Simulation summary

crystal, space group, system, method, remark, result
gas-phase dissociation IrCp(CO)(py) → IrCp(CO) + pyridine, -, py: pyridine, ωB97M-V//ωB97X-D3(BJ), not checked against measurements; a ground state's spin is unsure, BDE(0 K) 1.79 eV
amorphous Al2O3 with 7.2 OH/nm², -, "reaction O-H* + MoCl5 → O-MoCl4* + HCl at a full inhibitor layer of ethanol (bound by EtOH + OH* → C2H5O* + H2O; 5.4 per nm²), less one molecule per cell,, 1.11 nm² cell, gas at 10 Pa", transition-state theory on r²SCAN+rVV10, "not checked against measurements; from a constrained structure, not a true saddle; one patch of a glass that a learned potential made; the slab has a lower form; with estimated vibrations", "log10 of the net turnover frequency in s⁻¹ at 250 °C, neglecting competing reactions -11.1; log10 of the net turnover frequency in s⁻¹ at 400 °C, neglecting competing reactions -9.2; log10 of the net turnover frequency in s⁻¹ at 550 °C, neglecting competing reactions -7.9"
ZnO bulk phase, P63mc, etch reaction ZnO(s) + 2 HCl(g) + CH3CN(g) → ZnCl2(CH3CN)(g) + H2O(g), ωB97M-V//r²SCAN+rVV10, only r2SCAN+rVV10 has a lab check's verdict, net reaction energy per atom removed -0.60 eV
titanium aluminum nitride (TiAlN2), I4_1/amd, "Au hopping between interstitial positions, an ordered alloy", optB86b-vdW on r²SCAN geometries, not checked against measurements, "E_m along [100] 1.73 eV; migration energy for three-dimensional diffusion 2.02 eV; solution energy at the highest saddle point, relative to bulk Au 13.34 eV"
gaseous AlBr3(NHMe2), -, name: tribromo(dimethylamine)aluminium, CCSD(T)//ωB97X-D3(BJ), not checked against measurements, vertical ionization potential 10.06 eV; first adiabatic ionization energy 9.45 eV; adiabatic electron affinity 0.02 eV; vertical photodetachment energy of the anion 1.74 eV
amorphous Ga-Zn-O with Ga:Zn = 1:1, -, "Zn atom (with a share of the trapped electrons; neighbours O at 1.99, 2.02 and 2.02 Å; nearest metal Ga at 2.62 Å; 1.97 Å from the defect) at an O vacancy holding one H (charge -1; as H on metal; the missing O was bonded to 1 Ga and 3 Zn; nearest metals Ga at 1.5 Å, Zn at 1.7 Å, Zn at 1.8 Å, Zn at 2.0 Å and Ga at 3.3 Å)", r2SCAN, "not checked against measurements; a learned potential made the glass; metals trap two of the electrons, and in HSE06 such forms are almost never as stable as charge +1; without the cell's charged background, about 0.2 eV higher per unit of positive charge; with the core hole its sign may differ", initial-state zinc 1s core-electron binding energy minus its mean value in the film without defects 0.98 eV; initial-state Zn 1s core-level binding energy shift relative to the same atom in the defect-free structure 0.60 eV
"ZrO2 (polar orthorhombic, No. 29) doped with Lu and Ta on 12.5% and 12.5% of the cation sites respectively", -, "stress-free, one quasi-random Zr24Lu4Ta4O64 cell, single domain, axis 1 the long one and 3 along the polarization as counted from fluorite", LDA, not checked against measurements, elastic stiffness C11 389 GPa; elastic stiffness C22 386 GPa; elastic stiffness C33 362 GPa; elastic stiffness C23 131 GPa; elastic stiffness C13 124 GPa; elastic stiffness C12 160 GPa
amorphous HfO2 MIM capacitor with Ru(0001) electrodes, -, O atom (bonded to 4 Hf at 2.18 to 2.33 Å; 2.2 Å from the defect's centre; 4.6 Å into the amorphous HfO2 from the electrode's outer plane) at an O vacancy (3.3 Å into the amorphous HfO2 from the electrode's outer plane) in a stack, LAK ΔSCF on r²SCAN geometries, "atoms' shifts narrowly missed their lab check; one small model of the interface; the stack has a lower, rebuilt form", O 1s binding energy shift with respect to the same atom without the defect 0.36 eV
SiC, P6_3mc, "Ti substituting for Si at the (0001) triple Shockley-type stacking fault, (5,3) in Zhdanov notation,, 4H polytype, Zhdanov numbers counted towards the Si face, charge 0, relative to its cubic site in the bulk", PBEsol on rescaled r²SCAN geometries (VASP), not checked against measurements, "relative energy of the site in a cubic-stacked layer 0.9 Å from the fault centre towards the anion-terminated face 0.055 eV; E_seg (hexagonal stacking, 1.6 Å from the fault midplane toward the cation face) 0.081 eV; E_seg (cubic stacking, 4.1 Å from the fault midplane toward the cation face) 0.009 eV"
gaseous Ta(NtBu)F, -, name: (tert-butylimido)fluorotantalum, B2GP-PLYP-D3(BJ)//ωB97X-D3(BJ), not checked against measurements; spin-contaminated, EA (vertical) 0.91 eV
gaseous SiMe2, -, name: dimethylsilicon, r²SCAN-D4//ωB97X-D3(BJ), not checked against measurements, vertical ionization potential 7.96 eV; first adiabatic ionization energy 7.48 eV; EA (vertical) 0.52 eV; vertical photodetachment energy of the anion 0.72 eV
adsorbed Pt cluster of size n = 2 on Cu(111), -, "lowest form found, unreacted with the surface", PBEsol, the same calculation in r2SCAN+rVV10 missed its lab check, "energy gain per atom on clustering of isolated adatoms (positive if clustering is favorable) 0.28 eV; reaction energy for cluster(N) → cluster(N−1) + isolated adatom, all adsorbed 0.55 eV; per-atom energy with the bulk metal as zero 1.22 eV"
zinc blende Ge0.5Si0.5, F-43m, "vanadium replacing Ge, ordered model, charge -1, 2 unpaired electrons, no free-carrier scattering, 1e20 defects/cm³", HSE06 (partly with r²SCAN force constants) + T-matrix and Boltzmann transport, "the same calculation in r2SCAN missed its lab check on dopants that give free carriers; leaves out scattering by the defect's spin or reorientation; from a small supercell, whose images affect the defect strongly; the real, disordered material conducts heat much less well", lattice thermal conductivity κ_L at 200 K 75.7 W m-1 K-1; lattice thermal conductivity κ_L at 400 K 45.0 W m-1 K-1; lattice thermal conductivity κ_L at 600 K 33.9 W m-1 K-1
orthorhombic perovskite ZrPbO3, Pbam, "Gd replacing Zr, with the pure elements as reservoirs", r²SCAN with HSE06 band edges, the guest's 4f shell is frozen; not checked against measurements, formation energy (E_F = E_g/2) 1.35 eV; thermodynamically stable charge state at E_F = E_VBM + E_g/2 -1 e
electron-attachment-induced OH loss from gas-phase SnCl(OH) giving SnCl⁻, -, -, B2GP-PLYP-D3(BJ)//ωB97X-D3(BJ), not checked against measurements, thermochemical threshold at 0 K 2.70 eV
tetragonal P42/nmc Hf0.5Zr0.5O2 co-doped with Ta on 6.25% of cation sites and N on 3.12% of anion sites, -, "stress-free, one quasi-random Hf15Zr15Ta2O62N2 cell", PBEsol, "not checked against measurements; the cell is held, and may deform if free", average high-frequency dielectric constant ε_∞ 5.51
"WF6 on aminated monoclinic-phase HfO2(001), 3.8 μ₂-NH2 and 3.8 μ₂-OH per nm²", -, "coverage 0.95 per nm², reacted: split into WNH2F5 (with NH2 from the surface, on Hf and O) and F (on Hf), 1 W-F bond opened", rev-vdW-DF2//r²SCAN+rVV10, "not checked against measurements; the surface is metastable, as it has a lower form; other products may be lower", reactive adsorption energy relative to the gas-phase molecule (negative = exothermic) -1.57 eV
the gas-phase reaction Al(OiPr)3 + H2O → Al(OH)(OiPr)2 + iPrOH, -, -, transition-state theory on r²SCAN-D4//PBE0-D3(BJ), not checked against measurements; the saddle lies below the separated products; the reactants first form a complex; the barrier from the reactants' complex may be much higher; at the collision or kT/h limit, decadic logarithm of the rate per molecule (s⁻¹) at T = 400 °C with 100 Pa of the co-reactant 6.9
PtAl intermetallic, P2_13, "vacancy-mediated Pt self-diffusion jump, 3.02 Å jump with fractional vector 0.19, -0.31, 0.5", r²SCAN + a wind-force scattering model, this method missed its lab check; its sign is often wrong in transition metals, "K (= Z*_w·ρ, j ∥ jump direction, negative along the electron flow) -452 micro-ohm cm"
"SiH3(NMe2) adsorbed on chlorinated rutile TiO2(110), with 2.6 terminal Cl and 2.6 bridging Cl per nm²", -, "coverage 0.87 per nm², reacted: split into SiC2H8N (on O) and H (on O), 1 Si-H bond opened", rev-vdW-DF2//r²SCAN+rVV10, "not checked against measurements; electrons probably enter the slab's conduction band, so it's sensitive to the cell and method; depends on the slab's thickness; other products may be lower", reactive adsorption energy relative to the gas-phase molecule (negative = exothermic) -1.52 eV
a shorted capacitor of polar (Pca21) HfO2 (111) between Ir(111) electrodes, -, "6 cation planes thick, fcc Ir strained to fit the film, abrupt single-domain model, polarization counted from cubic fluorite, planes counted from the interface that the polarization points away from", r²SCAN+rVV10, not checked against measurements, out-of-plane polar cation–anion displacement in cation layer 1 0.13 Å; out-of-plane polar cation–anion displacement in cation layer 2 0.18 Å; out-of-plane polar cation–anion displacement in cation layer 3 0.17 Å; out-of-plane polar cation–anion displacement in cation layer 4 0.17 Å; out-of-plane polar cation–anion displacement in cation layer 5 0.17 Å; out-of-plane polar cation–anion displacement in cation layer 6 0.23 Å
O vacancy near the amorphous Al2O3/amorphous InGaZnO4 interface, -, "0.2 Å into the amorphous InGaZnO4 from interface 1, at a site bonded to 1 Al + 1 Ga + 1 Zn", r2SCAN, one site in one model; a metastable level in HSE06; the glass itself may hold the carrier; the same calculation in HSE06 missed its lab check, thermodynamic charge-state transition energy (+1/0) measured from the valence band top of amorphous InGaZnO4 1.24 eV
amorphous InGaZnO4, -, "Zn atom (neighbours O at 1.98, 1.99, 1.99 and 2.05 Å; nearest metal Zn at 3.00 Å; 2.2 Å from the defect) at an O vacancy (charge +2; the missing O was bonded to 1 In, 1 Ga and 2 Zn; nearest metals Ga at 2.0 Å, Zn at 2.1 Å, Zn at 2.2 Å, In at 2.4 Å and Ga at 3.5 Å)", HSE06 ΔSCF on r²SCAN geometries, "not checked against measurements; a learned potential made the glass; without the cell's charged background, about 0.2 eV higher per unit of positive charge", Zn 2p core-level binding energy shift relative to the Zn average in the defect-free film 0.79 eV
an isolated pair of neutral K and Cr atoms, -, "lowest electronic state found, relative to the separate atoms", scalar-relativistic Hartree-Fock, not checked against measurements, interatomic potential energy U(r) at r = 0.2 Å 8751.1 eV; interatomic potential energy U(r) at r = 0.25 Å 5505.7 eV; interatomic potential energy U(r) at r = 0.3 Å 3611.4 eV; interatomic potential energy U(r) at r = 0.35 Å 2450.6 eV; interatomic potential energy U(r) at r = 0.4 Å 1707.8 eV; interatomic potential energy U(r) at r = 0.45 Å 1230.3 eV
"clean NiSi(010) (Pnma setting, b the shortest axis)", -, "Si atom (bonded to 3 H, and to 2 Ni and Si of the surface) of intact adsorbed SiH3, coverage 0.89 per nm²", PBEsol ΔSCF on r²SCAN+rVV10 geometries, "its lab check passed, but had no case like this; the thin slab distorts; the surface is metastable, as it has a lower form; at best metastable, as a reacted form is lower", Si 2p3/2 XPS peak position on a Fermi-referenced binding-energy scale calibrated with one measured line 100.17 eV; binding energy offset of the silicon 2p3/2 photoemission peak from the substrate's own peak 0.41 eV
"CH2NHC* -> CH2NC* + H* on δ-Ni2Si(100) with Ni termination, in the b < a < c setting", -, -, harmonic transition-state theory on rev-vdW-DF2, this method missed its lab check on barriers, log10 of the forward rate constant in s⁻¹ at 200 °C 5.8; log10 of the forward rate constant in s⁻¹ at 300 °C 7.2; log10 of the forward rate constant in s⁻¹ at 400 °C 8.2; log10 of the backward rate constant in site⁻¹ s⁻¹ at 300 °C and unit coverages 2.3
ZrCp(NMe2)3 adsorbed on amorphous Si3N4 with 4.3 NH2 and 4.3 NH per nm², -, "coverage 0.86 per nm², intact", r²SCAN+rVV10, "not checked against measurements; partly dissociated, with a bond stretched by over 18%; one small patch, and a learned potential made the glass; the surface is metastable, as it has a lower form; a bond of the surface opens", ΔE_ads (negative means binding) -1.65 eV
yttrium rhodium silicide (Y4Rh9Si5), R-3m, r2SCAN structure, PBEsol + Boltzmann transport with a constant mean free path, the same calculation in r2SCAN missed its lab check; so anisotropic that a polycrystal's value can lie far from the mean, ordinary low-field Hall coefficient R_H for B ∥ a at 295 K (negative for electrons) 4.01 ×10⁻¹⁰ m³/C; low-field ordinary Hall coefficient R_H at 295 K for B ∥ c 8.17 ×10⁻¹⁰ m³/C; direction-averaged initial slope dρ_H/dB of the ordinary Hall resistivity at 295 K (negative if electron-like) 5.39 ×10⁻¹⁰ m³/C
isolated neutral V–Au atom pair, -, "lowest electronic state found, head-on collision, by centre-of-mass energy", scalar-relativistic Hartree-Fock, not checked against measurements, minimum approach distance at an energy of 1 eV 2.050 Å; minimum approach distance at an energy of 3 eV 1.923 Å; minimum approach distance at an energy of 10 eV 1.670 Å; minimum approach distance at an energy of 30 eV 1.396 Å; minimum approach distance at an energy of 100 eV 1.104 Å; minimum approach distance at an energy of 300 eV 0.868 Å
metathesis reaction SiH2Cl2 + Al(CH3)3 → SiH2ClCH3 + Al(CH3)2Cl in the gas phase, -, -, ωB97M-V//ωB97X-D3(BJ), not checked against measurements, "enthalpy of reaction at 298 K -86.5 kJ/mol; Δ_rG(100 °C, 1 bar) -89.4 kJ/mol; Δ_rG(200 °C, 1 bar) -90.4 kJ/mol; Δ_rG(300 °C, 1 bar) -91.5 kJ/mol; Δ_rG(400 °C, 1 bar) -92.6 kJ/mol"
amorphous Ta2O5 with 4.7 OH/nm², -, "reaction O-[C4H12NSi]* + HfCl4 → O-HfCl3* + [C4H12NSi]Cl at a full inhibitor layer of bis(dimethylamino)dimethylsilane (bound by SiMe2(NMe2)2 + H* → SiC4H12N* + C2H7N; 3.1 per nm²), less one molecule per cell,, 1.27 nm² cell", ωB97M-V//r²SCAN+rVV10, not checked against measurements; one patch of a glass that a learned potential made; other bonds change too; the slab has a lower form, ΔE_r for non-interacting reactants going to non-interacting products -0.92 eV
gaseous Ni(NH3), -, name: amminenickel, ωB97X-D3(BJ), a ground state's spin is unsure, Ni–N distance 2.030 Å